[r2SCAN+rVV10] Cs2EuBr2Cl2 (I4/mmm): main component Vzz of the EFG tensor at Cs = -1.78 ×10²¹ V/m², EFG asymmetry parameter η at the Cs site = 0.00, modulus of the cesium nuclear quadrupole coupling e²Qq/h = 0.148 MHz, maximum cesium nuclear quadrupole resonance (NQR) frequency = 0.032 MHz, main component Vzz of the EFG tensor at Eu = 2.77 ×10²¹ V/m², EFG asymmetry parameter η at the Eu site = 0.00
[r²SCAN] La3Rh2PtSn3 (P-62m): main component Vzz of the EFG tensor at Sn = 10.1 ×10²¹ V/m², EFG asymmetry parameter η at the Sn site = 0.61
[r2SCAN+U] Ba2CrTaO6 (Fm-3m): main component Vzz of the EFG tensor at O = 4.34 ×10²¹ V/m², EFG asymmetry parameter η at the O site = 0.01, modulus of the oxygen nuclear quadrupole coupling e²Qq/h = 2.69 MHz, maximum oxygen nuclear quadrupole resonance (NQR) frequency = 0.806 MHz
[r²SCAN] VCr5Ir6 (Immm): main component Vzz of the EFG tensor at V = -1.38 ×10²¹ V/m², EFG asymmetry parameter η at the V site = 0.46, modulus of the vanadium nuclear quadrupole coupling e²Qq/h = 1.73 MHz, maximum vanadium nuclear quadrupole resonance (NQR) frequency = 0.362 MHz
[r²SCAN] Na2AgMgF6 (P21/c): main component Vzz of the EFG tensor at Mg = -1.53 ×10²¹ V/m², EFG asymmetry parameter η at the Mg site = 0.27, modulus of the magnesium nuclear quadrupole coupling e²Qq/h = 7.35 MHz, maximum magnesium nuclear quadrupole resonance (NQR) frequency = 2.17 MHz
[r2SCAN+U] Sr2Fe2F10·H2O (Cmce): main component Vzz of the EFG tensor at O = -12.9 ×10²¹ V/m², EFG asymmetry parameter η at the O site = 0.65, modulus of the oxygen nuclear quadrupole coupling e²Qq/h = 8.01 MHz, maximum oxygen nuclear quadrupole resonance (NQR) frequency = 2.24 MHz, main component Vzz of the EFG tensor at H = 3.20 ×10²¹ V/m², EFG asymmetry parameter η at the H site = 0.13
[r²SCAN] CsNaCeF6 (P-31c): main component Vzz of the EFG tensor at Cs = -3.45 ×10²¹ V/m², EFG asymmetry parameter η at the Cs site = 0.00, modulus of the cesium nuclear quadrupole coupling e²Qq/h = 0.286 MHz, maximum cesium nuclear quadrupole resonance (NQR) frequency = 0.061 MHz, main component Vzz of the EFG tensor at Na = 0.20 ×10²¹ V/m², EFG asymmetry parameter η at the Na site = 0.00
[r²SCAN] Pd12Ag3Al (P4/mmm): main component Vzz of the EFG tensor at Al = -0.48 ×10²¹ V/m², EFG asymmetry parameter η at the Al site = 0.00, modulus of the aluminum nuclear quadrupole coupling e²Qq/h = 1.69 MHz, maximum aluminum nuclear quadrupole resonance (NQR) frequency = 0.507 MHz
[r2SCAN+U+rVV10] KMnSbI6 (P312): main component Vzz of the EFG tensor at K = -0.36 ×10²¹ V/m², EFG asymmetry parameter η at the K site = 0.00, modulus of the potassium nuclear quadrupole coupling e²Qq/h = 0.521 MHz, maximum potassium nuclear quadrupole resonance (NQR) frequency = 0.261 MHz, main component Vzz of the EFG tensor at Mn = -0.20 ×10²¹ V/m², EFG asymmetry parameter η at the Mn site = 0.00
[r2SCAN+U] NiGeSbO6 (P-31c): main component Vzz of the EFG tensor at O = -10.1 ×10²¹ V/m², EFG asymmetry parameter η at the O site = 0.41, modulus of the oxygen nuclear quadrupole coupling e²Qq/h = 6.25 MHz, maximum oxygen nuclear quadrupole resonance (NQR) frequency = 1.82 MHz
[r2SCAN+rVV10] Y8Bi3Te4Se (R-3m): main component Vzz of the EFG tensor at Bi = -4.15 ×10²¹ V/m², EFG asymmetry parameter η at the Bi site = 0.08, modulus of the bismuth nuclear quadrupole coupling e²Qq/h = 42.3 MHz, maximum bismuth nuclear quadrupole resonance (NQR) frequency = 7.05 MHz, main component Vzz of the EFG tensor at Se = 1.27 ×10²¹ V/m², EFG asymmetry parameter η at the Se site = 0.00
[r²SCAN] Ti2SnN (R3m): main component Vzz of the EFG tensor at Sn = -26.5 ×10²¹ V/m², EFG asymmetry parameter η at the Sn site = 0.00, main component Vzz of the EFG tensor at N = -0.15 ×10²¹ V/m², EFG asymmetry parameter η at the N site = 0.00, modulus of the nitrogen nuclear quadrupole coupling e²Qq/h = 0.074 MHz, maximum nitrogen nuclear quadrupole resonance (NQR) frequency = 0.055 MHz
[r²SCAN] Mg2RhSn2 (C2/m): main component Vzz of the EFG tensor at Rh = -3.35 ×10²¹ V/m², EFG asymmetry parameter η at the Rh site = 0.03
[r2SCAN+rVV10] TlAg2InTe4 (I-4): main component Vzz of the EFG tensor at Te = -27.2 ×10²¹ V/m², EFG asymmetry parameter η at the Te site = 0.72
[r²SCAN] Cu3Au12In (P4/mmm): main component Vzz of the EFG tensor at In = 1.38 ×10²¹ V/m², EFG asymmetry parameter η at the In site = 0.00, modulus of the indium nuclear quadrupole coupling e²Qq/h = 25.8 MHz, maximum indium nuclear quadrupole resonance (NQR) frequency = 4.31 MHz
[r2SCAN+rVV10] Rb3SrCd2Cl9 (P-3m1): main component Vzz of the EFG tensor at Sr = -1.97 ×10²¹ V/m², EFG asymmetry parameter η at the Sr site = 0.00, modulus of the strontium nuclear quadrupole coupling e²Qq/h = 14.5 MHz, maximum strontium nuclear quadrupole resonance (NQR) frequency = 2.42 MHz, main component Vzz of the EFG tensor at Cd = 0.34 ×10²¹ V/m², EFG asymmetry parameter η at the Cd site = 0.00